Relaxed structures from a DFT study of W on Ga's site in GaAl3P4 (P-43m)

They can include metastable forms and reference structures, such as a clean host or a free molecule. Learned potentials proposed many of the starting structures, and made any amorphous part.

A periodic cell (Al18Ga5P24W, charge +3), relaxed in r2SCAN with forces of up to 0.18 eV/Å left:
48
Lattice="-5.4726 -5.4726 5.4726 -5.4726 5.4726 5.4726 -5.4726 0 -10.9453" pbc="T T T"
P -6.804 -1.333 -9.608
P -6.839 1.375 -6.828
Al -8.148 -2.687 -5.528
Ga -5.467 -0.007 -5.457
Al -8.166 2.703 -5.397
P -9.599 -4.118 -4.128
P -6.833 -1.374 -4.098
P -9.571 1.347 -4.105
Al -2.794 -0.057 -2.786
Al -10.996 -2.686 -2.686
Al -8.191 -0.012 -2.729
Al -10.859 2.699 -2.695
Al -5.474 2.723 -2.733
P -6.836 -4.093 -1.374
P -9.555 -1.376 -1.374
P -4.124 -1.361 -1.365
P -12.295 1.374 -1.371
P -6.845 1.37 -1.373
P -9.57 4.116 -1.358
Al -8.21 -2.754 -0.003
Ga -10.908 -0.002 -0.002
Ga -5.504 -0.003 -0.005
Al -8.204 2.721 -0.002
P -9.579 -4.096 1.368
P -12.291 -1.358 1.361
P -6.858 -1.379 1.365
P -9.569 1.372 1.365
P -4.122 1.375 1.368
P -6.843 4.12 1.352
Al -5.418 -2.686 2.679
Al -8.222 -0.012 2.718
Al -10.942 2.722 2.724
Al -5.558 2.699 2.689
Al -13.622 -0.054 2.78
Al -2.782 0.076 2.781
P -6.818 -4.121 4.123
P -9.579 -1.374 4.089
P -4.098 -1.367 4.099
P -6.846 1.347 4.099
Ga -10.945 -0.007 5.445
Al -8.248 2.701 5.393
W -5.474 -5.456 5.47
Al -8.268 -2.686 5.522
Ga -5.471 0.011 5.468
P -6.844 -1.362 6.841
P -9.578 1.372 6.826
Al -8.159 0.077 8.158
P -9.616 -1.332 9.603

A periodic cell (Al18Ga5P24W, charge +1, atomic moments summing to 1.6 μB), relaxed in r2SCAN with forces of up to 0.19 eV/Å left:
48
Lattice="-5.4726 -5.4726 5.4726 -5.4726 5.4726 5.4726 -5.4726 0 -10.9453" pbc="T T T"
P -6.837 1.372 -6.839
Al -8.178 -2.707 -5.499
Ga -5.467 -0.005 -5.471
Al -8.188 2.72 -5.444
P -9.564 -4.092 -4.097
P -6.836 -1.367 -4.101
P -9.571 1.36 -4.104
Al -2.763 -0.023 -2.765
Al -10.964 -2.707 -2.714
Al -8.201 -0.001 -2.735
Al -10.91 2.72 -2.72
Al -5.472 2.73 -2.735
P -6.837 -4.097 -1.369
P -9.565 -1.367 -1.37
P -4.11 -1.371 -1.377
P -12.307 1.371 -1.37
P -6.84 1.368 -1.37
P -9.569 4.106 -1.367
Al -8.207 -2.74 -0.003
Ga -10.934 -0.003 -0.001
Ga -5.478 -0.004 -0.007
Al -8.207 2.731 -0.004
P -9.578 -4.097 1.362
P -12.303 -1.369 1.37
P -6.849 -1.366 1.362
P -1.378 -1.376 1.376
P -9.573 1.369 1.363
P -4.109 1.372 1.365
P -6.846 4.107 1.36
Al -5.451 -2.708 2.707
Al -8.213 -0.001 2.727
Al -10.943 2.73 2.727
Al -5.506 2.721 2.714
Al -13.651 -0.023 2.758
Al -2.757 0.032 2.757
P -6.852 -4.092 4.092
P -9.578 -1.367 4.093
P -4.102 -1.366 4.1
P -6.843 1.36 4.098
Al -8.227 2.719 5.438
W -5.473 -5.465 5.472
Al -8.236 -2.707 5.493
Ga -10.946 -0.006 5.463
Ga -5.47 0.007 5.469
P -6.841 -1.362 6.839
P -9.58 1.372 6.834
Al -8.186 0.035 8.182
P -9.568 -1.373 9.567

A periodic cell (Al18Ga5P24W, charge -1), relaxed in r2SCAN with forces of up to 0.16 eV/Å left:
48
Lattice="-5.4726 -5.4726 5.4726 -5.4726 5.4726 5.4726 -5.4726 0 -10.9453" pbc="T T T"
P -6.844 1.356 -6.858
Al -8.217 -2.738 -5.475
Ga -5.475 -0.01 -5.496
Al -8.213 2.72 -5.497
P -9.587 -4.12 -4.12
P -6.844 -1.369 -4.114
P -9.588 1.362 -4.116
P -4.117 1.364 -4.121
Al -8.224 -0.005 -2.753
Al -2.753 -0.001 -2.75
Al -10.944 -2.74 -2.749
Al -10.97 2.72 -2.742
Al -5.485 2.729 -2.746
P -6.85 -4.111 -1.368
P -9.584 -1.37 -1.372
P -4.114 -1.386 -1.386
P -12.325 1.355 -1.367
P -6.854 1.359 -1.381
P -9.578 4.088 -1.385
Al -8.219 -2.742 -0.009
Ga -10.958 -0.012 0.001
Ga -5.475 -0.01 -0.017
Al -8.219 2.731 -0.01
P -12.326 -1.385 1.369
P -6.854 -1.369 1.353
P -1.384 -1.375 1.363
P -9.583 1.361 1.365
P -4.113 1.357 1.354
P -6.861 4.091 1.364
Al -5.495 -2.741 2.729
Al -13.687 0 2.731
Al -8.214 -0.005 2.736
Al -2.754 -0.016 2.733
Al -10.957 2.728 2.727
Al -5.472 2.723 2.725
P -6.858 -4.116 4.098
P -9.593 -1.37 4.094
P -4.117 -1.38 4.098
P -6.85 1.362 4.101
P -4.109 4.097 4.093
Al -8.222 -2.737 5.458
Ga -10.958 -0.01 5.477
Ga -5.48 -0.013 5.463
Al -8.225 2.722 5.48
W -5.485 5.464 5.459
P -6.848 -1.376 6.83
P -9.593 1.359 6.841
Al -8.211 -0.012 8.195

A periodic cell (Al18Ga5P24W, charge -1, atomic moments summing to 1.3 μB), relaxed in r2SCAN with forces of up to 0.15 eV/Å left:
48
Lattice="-5.4726 -5.4726 5.4726 -5.4726 5.4726 5.4726 -5.4726 0 -10.9453" pbc="T T T"
P -6.827 1.356 -6.864
Al -8.184 -2.729 -5.479
Ga -5.453 0.008 -5.492
Al -8.177 2.728 -5.496
P -9.551 -4.103 -4.138
P -6.824 -1.346 -4.116
P -9.567 1.38 -4.117
Al -10.931 -2.749 -2.758
Al -8.208 0.011 -2.751
Al -5.476 -2.729 -2.749
Al -13.658 0.002 -2.741
Al -2.747 0.01 -2.724
Al -10.946 2.74 -2.746
P -6.843 -4.092 -1.373
P -15.001 -1.366 -1.385
P -9.567 -1.365 -1.378
P -4.113 -1.375 -1.373
P -12.3 1.37 -1.374
P -6.843 1.374 -1.371
P -9.558 4.106 -1.388
Al -8.205 -2.725 -0.003
Ga -10.939 -0.002 -0.009
Ga -5.474 -0.001 0
Al -8.207 2.745 -0.003
P -9.571 -4.09 1.366
P -12.301 -1.373 1.367
P -6.843 -1.364 1.371
P -1.424 -1.376 1.386
P -9.572 1.372 1.364
P -4.117 1.373 1.368
P -6.857 4.108 1.38
Al -10.94 -2.729 2.739
Al -13.669 0.011 2.718
Al -8.205 0.01 2.743
Al -2.759 0.003 2.736
Al -5.471 2.743 2.743
Al -5.48 -2.749 2.751
P -6.861 -4.106 4.127
P -4.106 -1.374 4.107
P -9.587 -1.35 4.106
P -6.849 1.379 4.113
Al -8.228 -2.73 5.47
Ga -10.959 0.003 5.481
Ga -5.471 -0.006 5.469
Al -8.241 2.724 5.49
W -5.477 5.435 5.477
P -6.835 -1.372 6.832
P -9.591 1.351 6.858

A periodic cell (Al18Ga5P24W, charge -3), relaxed in r2SCAN with forces of up to 0.14 eV/Å left:
48
Lattice="-5.4726 -5.4726 5.4726 -5.4726 5.4726 5.4726 -5.4726 0 -10.9453" pbc="T T T"
P -6.847 1.345 -6.881
Al -8.228 -2.769 -5.473
Ga -5.474 -0.007 -5.498
Al -8.193 2.722 -5.517
P -9.588 -4.151 -4.164
P -6.851 -1.362 -4.125
P -9.577 1.383 -4.122
Al -10.934 -2.781 -2.794
Al -5.493 -2.728 -2.751
Al -8.224 0.003 -2.756
Al -10.976 2.731 -2.757
Al -13.668 -0.002 -2.737
Al -2.757 0.017 -2.722
P -6.849 -4.103 -1.368
P -15.005 -1.356 -1.388
P -9.585 -1.38 -1.388
P -4.123 -1.386 -1.385
P -12.311 1.359 -1.371
P -6.853 1.37 -1.384
P -9.571 4.1 -1.4
Al -8.213 -2.713 -0.01
Ga -10.946 -0.016 -0.009
Ga -5.483 -0.018 -0.013
Al -8.221 2.746 -0.014
P -9.585 -4.099 1.346
P -12.313 -1.383 1.364
P -6.84 -1.378 1.367
P -1.44 -1.372 1.382
P -9.579 1.366 1.365
P -4.132 1.366 1.36
P -6.875 4.097 1.378
Al -10.947 -2.726 2.726
Al -13.678 0.022 2.704
Al -8.209 -0.009 2.739
Al -2.773 -0.004 2.718
Al -5.499 -2.777 2.778
Al -5.465 2.745 2.751
P -6.854 -4.149 4.14
P -9.588 -1.367 4.103
P -4.121 -1.382 4.109
P -6.869 1.382 4.111
Al -8.207 -2.762 5.454
Ga -10.963 -0.019 5.479
Ga -5.483 -0.002 5.46
Al -8.249 2.726 5.501
W -5.497 5.398 5.471
P -6.842 -1.377 6.817
P -9.596 1.342 6.864

A periodic cell (Al18Ga5P24W, charge -3, atomic moments summing to 0.6 μB), relaxed in r2SCAN with forces of up to 0.13 eV/Å left:
48
Lattice="-5.4726 -5.4726 5.4726 -5.4726 5.4726 5.4726 -5.4726 0 -10.9453" pbc="T T T"
P -6.852 1.365 -6.856
Al -8.221 -2.766 -5.462
Ga -5.472 0.013 -5.496
Al -8.208 2.762 -5.505
P -9.573 -4.145 -4.112
P -12.297 -1.391 -4.118
P -6.843 -1.356 -4.118
P -9.578 1.39 -4.116
Al -10.918 -2.763 -2.757
Al -8.216 0.019 -2.759
Al -5.48 -2.726 -2.74
Al -13.655 -0.022 -2.747
Al -2.736 0.022 -2.741
Al -10.964 2.758 -2.744
P -6.835 -4.09 -1.356
P -9.568 -1.356 -1.376
P -4.102 -1.371 -1.389
P -12.304 1.357 -1.37
P -6.844 1.382 -1.377
P -9.562 4.106 -1.375
Al -8.204 -2.718 -0.001
Ga -10.945 -0.007 0.004
Ga -5.468 0 -0.012
Al -8.209 2.743 -0.001
P -9.582 -4.09 1.35
P -12.312 -1.372 1.383
P -6.84 -1.354 1.372
P -1.399 -1.349 1.393
P -9.575 1.38 1.374
P -4.11 1.361 1.367
P -6.854 4.108 1.367
Al -5.488 -2.765 2.749
Al -10.936 -2.726 2.733
Al -13.679 0.022 2.732
Al -8.195 0.023 2.749
Al -2.757 -0.021 2.74
Al -5.451 2.761 2.741
P -6.844 -4.14 4.1
P -9.57 -1.355 4.105
P -4.114 -1.391 4.112
P -6.838 1.391 4.114
Al -8.194 -2.763 5.452
Ga -10.943 0.009 5.483
Ga -5.471 -0.018 5.47
Al -8.213 2.757 5.498
W -5.479 5.442 5.473
P -9.566 1.36 6.849
P -9.55 -1.335 9.551

A periodic cell (Al18Ga5P24W, charge -3, atomic moments summing to 2.8 μB), relaxed in r2SCAN with forces of up to 0.11 eV/Å left:
48
Lattice="-5.4726 -5.4726 5.4726 -5.4726 5.4726 5.4726 -5.4726 0 -10.9453" pbc="T T T"
P -6.834 1.362 -6.86
P -9.568 -1.368 -6.845
Al -8.198 -2.726 -5.462
Ga -5.46 0.018 -5.498
Al -8.207 2.739 -5.496
P -9.534 -4.058 -4.084
P -6.819 -1.342 -4.102
P -9.575 1.368 -4.115
P -12.353 4.038 -4.057
Al -10.929 -2.735 -2.752
Al -5.471 -2.735 -2.734
Al -13.694 -0.031 -2.719
Al -8.215 0.017 -2.749
Al -2.712 0.02 -2.72
Al -10.95 2.728 -2.732
Al -5.477 2.738 -2.742
P -6.84 -4.09 -1.36
P -9.568 -1.356 -1.366
P -4.092 -1.375 -1.382
P -12.319 1.352 -1.36
P -6.844 1.38 -1.371
P -9.558 4.101 -1.376
Al -8.209 -2.728 -0.001
Ga -10.952 -0.004 0.005
Ga -5.459 0.002 -0.014
W -0.018 -0.015 0.011
Al -8.21 2.73 0
P -9.582 -4.091 1.362
P -12.32 -1.375 1.376
P -6.847 -1.348 1.355
P -9.579 1.379 1.372
P -4.093 1.359 1.352
P -6.855 4.101 1.368
Al -5.479 -2.726 2.733
Al -13.698 0.022 2.711
Al -8.2 0.018 2.743
Al -2.721 -0.026 2.712
Al -5.459 2.738 2.729
P -6.868 -4.053 4.06
P -9.593 -1.347 4.095
P -6.835 1.37 4.105
P -4.078 4.06 4.07
Al -8.205 -2.728 5.45
Ga -10.954 0.013 5.487
Ga -5.472 -0.032 5.469
Al -8.208 2.732 5.485
P -6.846 -1.369 6.841
P -9.58 1.358 6.851

A periodic cell (Al18Ga5P24W, charge -2, atomic moments summing to 0.4 μB), relaxed in r2SCAN with forces of up to 0.14 eV/Å left:
48
Lattice="-5.4726 -5.4726 5.4726 -5.4726 5.4726 5.4726 -5.4726 0 -10.9453" pbc="T T T"
P -6.846 1.353 -6.871
Al -8.226 -2.76 -5.474
Ga -5.475 -0.005 -5.5
Al -8.203 2.726 -5.512
P -9.59 -4.138 -4.145
P -6.848 -1.365 -4.124
P -9.583 1.375 -4.121
P -4.114 1.369 -4.122
Al -10.937 -2.765 -2.776
Al -8.226 -0.001 -2.759
Al -10.975 2.729 -2.751
Al -5.49 -2.736 -2.75
Al -2.753 0.014 -2.733
Al -5.479 2.737 -2.745
P -6.85 -4.106 -1.37
P -15.024 -1.362 -1.391
P -9.585 -1.375 -1.381
P -4.12 -1.385 -1.386
P -12.316 1.357 -1.37
P -6.857 1.365 -1.383
P -9.572 4.094 -1.394
Al -8.216 -2.729 -0.009
Ga -10.952 -0.013 -0.005
Ga -5.48 -0.01 -0.014
Al -8.22 2.74 -0.009
P -12.319 -1.384 1.368
P -6.847 -1.373 1.363
P -1.424 -1.375 1.379
P -9.581 1.364 1.367
P -4.123 1.362 1.356
P -6.867 4.096 1.373
Al -13.686 0.016 2.714
Al -8.209 -0.002 2.741
Al -2.766 -0.01 2.726
Al -5.465 2.734 2.739
Al -5.497 -2.765 2.758
P -6.85 -4.136 4.122
P -9.589 -1.367 4.101
P -4.119 -1.382 4.105
P -6.857 1.375 4.109
Al -8.211 -2.756 5.453
Ga -10.96 -0.01 5.479
Ga -5.48 -0.013 5.463
Al -8.24 2.723 5.493
W -5.492 5.417 5.469
P -6.844 -1.38 6.822
P -9.595 1.349 6.854
Al -8.2 -0.011 8.201

A periodic cell (Al18Ga5P24W, charge -2, atomic moments summing to 1.7 μB), relaxed in r2SCAN with forces of up to 0.13 eV/Å left:
48
Lattice="-5.4726 -5.4726 5.4726 -5.4726 5.4726 5.4726 -5.4726 0 -10.9453" pbc="T T T"
P -6.86 1.352 -6.856
Al -8.22 -2.77 -5.477
Ga -5.484 -0.001 -5.5
Al -8.219 2.75 -5.506
P -9.554 -4.135 -4.093
P -6.852 -1.366 -4.124
P -9.585 1.376 -4.115
P -4.123 1.372 -4.129
Al -10.94 -2.772 -2.753
Al -8.225 0.004 -2.758
Al -2.753 -0.001 -2.753
Al -5.495 -2.736 -2.745
Al -10.97 2.743 -2.743
P -6.844 -4.103 -1.359
P -9.583 -1.37 -1.381
P -4.115 -1.382 -1.39
P -12.316 1.341 -1.378
P -6.853 1.371 -1.382
P -9.576 4.093 -1.378
Al -8.217 -2.73 -0.008
Ga -10.954 -0.016 -0.003
Ga -5.479 -0.01 -0.015
W -0.026 -0.015 -0.001
Al -8.22 2.731 -0.007
P -12.324 -1.38 1.373
P -6.852 -1.365 1.362
P -1.415 -1.374 1.4
P -4.121 1.35 1.361
P -9.588 1.371 1.367
P -6.862 4.094 1.36
Al -5.491 -2.77 2.729
Al -10.948 -2.736 2.725
Al -13.688 0.001 2.733
Al -8.212 0.006 2.74
Al -2.763 -0.027 2.734
Al -5.465 2.749 2.731
P -6.88 -4.129 4.06
P -9.586 -1.369 4.1
P -4.123 -1.397 4.101
P -6.852 1.376 4.099
Al -8.215 -2.767 5.453
Ga -10.952 -0.006 5.479
Ga -5.48 -0.02 5.463
Al -8.223 2.743 5.485
P -6.839 -1.395 6.824
P -9.578 1.347 6.837
Al -8.204 -0.032 8.195
P -9.564 -1.354 9.545

A periodic cell (Al18Ga5P24W, atomic moments summing to 0.8 μB), relaxed in r2SCAN with forces of up to 0.17 eV/Å left:
48
Lattice="-5.4726 -5.4726 5.4726 -5.4726 5.4726 5.4726 -5.4726 0 -10.9453" pbc="T T T"
P -6.828 1.364 -6.847
P -9.572 4.09 -6.842
Al -8.185 -2.712 -5.484
Ga -5.459 0.001 -5.478
Al -8.19 2.72 -5.47
P -9.566 -4.091 -4.111
P -6.83 -1.356 -4.106
P -9.573 1.365 -4.106
Al -10.945 -2.721 -2.727
Al -8.203 0.005 -2.74
Al -2.744 -0.009 -2.748
Al -10.936 2.725 -2.727
P -6.845 -4.095 -1.373
P -9.567 -1.36 -1.37
P -4.104 -1.374 -1.377
P -12.312 1.367 -1.366
P -6.838 1.371 -1.369
P -9.568 4.103 -1.373
Al -8.207 -2.733 -0.004
Ga -10.943 -0.005 0
Ga -5.47 -0.004 -0.008
Al -8.207 2.736 -0.003
P -9.57 -4.095 1.366
P -12.31 -1.373 1.371
P -6.847 -1.361 1.361
P -9.577 1.371 1.364
P -4.104 1.368 1.36
P -6.846 4.104 1.365
Al -10.944 -2.736 2.736
Al -5.47 -2.721 2.721
Al -13.671 -0.008 2.74
Al -8.21 0.005 2.733
Al -2.741 0.012 2.741
Al -10.944 2.737 2.728
Al -5.481 2.725 2.721
P -6.853 -4.09 4.105
P -9.584 -1.357 4.096
P -4.1 -1.365 4.097
P -6.843 1.365 4.101
W -5.472 -5.467 5.469
Al -8.23 -2.711 5.477
Ga -10.954 0 5.469
Ga -5.471 0.001 5.469
Al -8.224 2.72 5.466
P -6.842 -1.363 6.843
P -9.588 1.363 6.842
P -6.845 4.091 6.839
Al -8.201 0.013 8.199

A periodic cell (Al18Ga5P24W, atomic moments summing to 2.2 μB), relaxed in r2SCAN with forces of up to 0.15 eV/Å left:
48
Lattice="-5.4726 -5.4726 5.4726 -5.4726 5.4726 5.4726 -5.4726 0 -10.9453" pbc="T T T"
P -6.831 1.361 -6.857
P -9.586 -1.377 -6.829
Al -8.176 -2.725 -5.491
Ga -5.46 0 -5.486
Al -8.171 2.73 -5.476
P -9.542 -4.102 -4.127
P -6.831 -1.355 -4.111
P -9.567 1.382 -4.119
Al -10.943 -2.742 -2.751
Al -13.633 0.017 -2.766
Al -8.207 0.008 -2.749
Al -2.765 0 -2.737
Al -10.928 2.745 -2.744
P -6.837 -4.095 -1.367
P -14.973 -1.363 -1.408
P -9.565 -1.37 -1.382
P -4.122 -1.371 -1.372
P -12.293 1.376 -1.381
P -6.845 1.371 -1.372
P -9.557 4.112 -1.384
Al -8.207 -2.731 -0.003
Ga -10.929 0.002 -0.012
Ga -5.483 0.001 0.003
Al -8.207 2.74 -0.003
P -9.578 -4.094 1.361
P -12.291 -1.369 1.364
P -6.846 -1.369 1.374
P -1.452 -1.372 1.407
P -9.569 1.371 1.365
P -4.124 1.378 1.376
P -6.858 4.113 1.377
Al -10.94 -2.736 2.74
Al -5.469 -2.742 2.742
Al -13.649 -0.001 2.73
Al -8.207 0.007 2.74
Al -10.949 2.736 2.725
Al -5.489 2.746 2.74
Al -2.783 0.018 2.76
P -6.869 -4.103 4.118
P -9.58 -1.358 4.103
P -6.849 1.38 4.113
Al -8.235 -2.727 5.484
Ga -10.953 -0.004 5.476
Ga -5.471 0.001 5.469
Al -8.247 2.726 5.47
W -5.476 5.421 5.475
P -6.828 -1.375 6.823
P -9.586 1.356 6.852

A periodic cell (Al18Ga5P24W, charge +2, atomic moments summing to 0.8 μB), relaxed in r2SCAN with forces of up to 0.25 eV/Å left:
48
Lattice="-5.4726 -5.4726 5.4726 -5.4726 5.4726 5.4726 -5.4726 0 -10.9453" pbc="T T T"
P -6.825 1.365 -6.84
Al -8.15 -2.697 -5.524
Ga -5.455 -0.006 -5.463
Al -8.165 2.705 -5.427
P -9.584 -4.086 -4.137
P -6.829 -1.369 -4.108
P -9.562 1.35 -4.109
Al -2.765 -0.042 -2.776
Al -10.972 -2.7 -2.704
Al -8.188 -0.007 -2.735
Al -10.878 2.706 -2.713
Al -5.468 2.729 -2.738
P -6.839 -4.093 -1.389
P -9.555 -1.372 -1.378
P -4.111 -1.368 -1.379
P -12.296 1.365 -1.38
P -6.834 1.369 -1.376
P -9.564 4.113 -1.37
Al -8.202 -2.745 -0.01
Ga -10.913 -0.001 -0.01
Ga -5.485 -0.007 -0.013
Al -8.201 2.728 -0.012
P -6.84 4.112 1.346
P -9.566 -4.093 1.366
P -12.288 -1.364 1.354
P -6.847 -1.372 1.357
P -9.565 1.372 1.356
P -4.111 1.368 1.359
Al -5.431 -2.702 2.68
Al -8.215 -0.008 2.715
Al -10.938 2.728 2.715
Al -5.528 2.708 2.691
Al -13.638 -0.043 2.752
Al -2.754 0.052 2.754
P -6.82 -4.086 4.117
P -9.576 -1.369 4.086
P -4.089 -1.37 4.084
P -6.84 1.349 4.089
P -4.127 4.085 4.122
Ga -10.95 -0.006 5.44
Al -8.237 2.703 5.407
W -5.469 -5.466 5.466
Al -8.254 -2.697 5.503
Ga -5.463 0.008 5.461
P -6.841 -1.366 6.839
P -9.58 1.362 6.82
P -6.811 4.081 6.808
Al -8.176 0.051 8.169

A periodic cell (Al36Ga11P48W, charge +1, atomic moments summing to 1.6 μB), relaxed in r2SCAN:
96
Lattice="5.4726 10.9453 5.4726 5.4726 5.4726 -10.9453 -5.4726 10.9453 -5.4726" pbc="T T T"
Al 0.028 13.665 -13.658
P 1.37 15.055 -12.305
Al 2.72 8.234 -10.916
Ga 0.002 10.954 -10.941
Al 2.742 13.684 -10.938
Ga -0.001 16.423 -10.936
Al 2.735 19.153 -10.939
P 4.105 9.591 -9.576
P 1.371 12.321 -9.574
P -1.37 15.054 -9.575
P 4.102 15.056 -9.573
P 1.369 17.789 -9.574
P 4.104 20.524 -9.576
Al 2.713 5.504 -8.187
Al -0.003 8.218 -8.203
Al 5.447 8.233 -8.188
Al -2.715 10.977 -8.232
Al 2.734 10.953 -8.204
Al 0.006 13.69 -8.211
Al 5.467 13.683 -8.213
Al 2.733 16.419 -8.206
Al 5.468 19.152 -8.209
Al 2.735 21.887 -8.211
P 4.101 6.849 -6.836
P 1.369 9.581 -6.843
P 6.845 9.577 -6.84
P -1.364 12.321 -6.844
P 4.102 12.322 -6.844
P 1.37 15.051 -6.839
P 6.831 15.056 -6.842
P 4.097 17.793 -6.844
P 1.366 20.526 -6.842
P 6.841 20.52 -6.844
P 4.099 23.262 -6.846
Al 2.742 2.745 -5.475
Ga 0.004 5.481 -5.47
Al 2.734 8.218 -5.466
W -5.469 10.938 -5.468
Ga 5.466 10.947 -5.475
Ga 0.008 10.951 -5.473
Al -2.716 13.706 -5.497
Al 2.736 13.683 -5.471
Al 8.187 13.665 -5.501
Ga -0.003 16.42 -5.479
Ga 5.462 16.425 -5.472
Al 2.729 19.156 -5.476
Al -2.714 8.193 -5.444
P 1.371 6.848 -4.102
P -1.36 9.583 -4.103
P 4.107 9.578 -4.103
P -4.106 12.317 -4.106
P 1.371 12.317 -4.103
P 6.844 12.317 -4.105
P -1.368 15.05 -4.1
P 4.104 15.054 -4.106
P 9.574 15.051 -4.099
P 1.367 17.789 -4.1
P 6.834 17.795 -4.103
P 4.098 20.522 -4.107
Al 0.029 2.761 -2.752
Al -0.029 19.138 -2.758
Al -2.73 5.471 -2.729
Al 2.74 5.481 -2.738
Al 0.007 8.212 -2.731
Al 5.474 8.21 -2.736
Al -2.713 10.926 -2.712
Al 2.738 10.946 -2.74
Al 0.005 13.68 -2.737
Al 5.468 13.683 -2.743
Al 2.734 16.414 -2.737
P 1.37 4.118 -1.367
P 4.101 6.849 -1.37
P -1.371 6.851 -1.371
P 1.372 9.583 -1.371
P -1.369 12.324 -1.368
P 4.101 12.32 -1.375
P 6.838 15.049 -1.373
P 1.369 15.051 -1.369
P -1.373 17.782 -1.373
P 4.099 17.79 -1.373
P 1.372 20.524 -1.371
Ga 0 5.488 0.001
Al 2.732 8.21 -0.005
Ga -0.001 10.942 0
Ga 5.472 10.952 -0.01
Al 2.735 13.679 -0.004
Ga -0.001 16.412 -0.001
P 1.37 6.849 1.371
P 4.103 9.584 1.359
P 1.37 12.319 1.37
P 6.841 12.322 1.361
P 4.101 15.047 1.368
P 1.371 17.781 1.371
Al 2.729 5.469 2.729
Al 2.716 10.924 2.717
P 4.111 12.312 4.112

A periodic cell (Al36Ga11P48W, charge -1), relaxed in r2SCAN:
96
Lattice="5.4726 10.9453 5.4726 5.4726 5.4726 -10.9453 -5.4726 10.9453 -5.4726" pbc="T T T"
P 1.366 15.048 -12.317
Ga -0.004 16.417 -10.952
Al 2.731 13.683 -10.95
Al 2.736 19.159 -10.944
P 4.104 9.573 -9.577
P 1.373 12.313 -9.579
P -1.369 15.047 -9.577
P 4.106 15.046 -9.579
P 1.369 17.787 -9.576
P 4.105 20.526 -9.575
Al 5.482 8.205 -8.202
Al 2.738 10.936 -8.214
Al -0.003 13.673 -8.211
Al 5.478 13.683 -8.202
Al 2.739 16.414 -8.211
Al 5.475 19.156 -8.209
Al 2.736 21.892 -8.204
Al 5.455 24.628 -8.216
P 4.096 6.842 -6.846
P 1.369 9.574 -6.843
P 6.839 9.587 -6.834
P -1.373 12.315 -6.85
P 4.097 12.315 -6.845
P 1.368 15.046 -6.848
P 6.847 15.044 -6.837
P 4.103 17.786 -6.846
P 1.368 20.522 -6.841
P 6.836 20.529 -6.844
P 4.096 23.262 -6.837
Al 2.734 8.2 -5.476
Ga -0.006 10.944 -5.476
Ga 5.471 10.95 -5.465
Al -2.73 13.678 -5.464
Al 2.737 13.682 -5.473
Al 8.22 13.679 -5.452
Ga 0.007 16.423 -5.474
Ga 5.481 16.417 -5.472
Al 2.744 19.157 -5.473
Al 8.2 19.154 -5.478
Ga 5.469 21.892 -5.477
P 1.367 6.84 -4.1
P -1.372 9.577 -4.105
P 4.098 9.574 -4.106
P -4.106 12.311 -4.105
P 1.369 12.315 -4.104
P 6.835 12.314 -4.093
P 4.105 15.049 -4.104
P -1.361 15.059 -4.107
P 9.601 15.066 -4.123
P 1.379 17.787 -4.111
P 6.847 17.783 -4.1
P 4.117 20.52 -4.11
Al 2.731 5.464 -2.735
Al -0.004 8.211 -2.742
Al 5.472 8.209 -2.736
Al 2.734 10.941 -2.735
Al -2.737 10.953 -2.736
Al 0.001 13.687 -2.737
Al 5.473 13.684 -2.727
Al -2.732 16.419 -2.732
Al 2.74 16.42 -2.736
Al 8.212 16.393 -2.737
Al 5.479 19.147 -2.743
Al 0.02 19.151 -2.725
Al 2.735 21.867 -2.734
P 1.369 4.1 -1.37
P -1.372 6.845 -1.373
P 4.101 6.842 -1.375
P 1.367 9.573 -1.367
P -1.368 12.323 -1.368
P 4.099 12.314 -1.369
P 6.835 15.047 -1.354
P 1.37 15.054 -1.367
P -1.373 17.789 -1.373
P 4.107 17.79 -1.377
P 1.351 20.538 -1.344
W -0.004 0.026 -0.005
Ga -0.001 5.468 -0.002
Al 2.743 8.21 0.005
Ga -0.002 10.95 -0.001
Ga 5.472 10.945 0.009
Al 2.736 13.683 0.003
Al 8.202 13.674 0.007
Ga 0.001 16.43 0.002
Ga 5.468 16.419 -0.003
Al 2.73 19.155 -0.015
P 1.369 6.843 1.37
P 4.108 9.571 1.374
P 1.365 12.316 1.365
P 6.845 12.311 1.374
P 4.102 15.056 1.363
P 1.373 17.791 1.374
Al 2.734 10.947 2.734
Al 5.467 13.681 2.728
Al 2.732 16.415 2.732
P 4.098 12.315 4.099
